First-principles data

Compound  Space group  System  Functional  Result
MgZn4Se2Te3  R3m  -1% uniaxial strain along [1-100]  DFT (PBEsol)  volume 26 Å³/atom
Nb3B4  Immm  -1.6% biaxial strain in the (100) plane  r2SCAN meta-GGA  longest distance from Nb to its first shell of neighbours 2.523 Å; strain normal to the (100) plane 0.811 %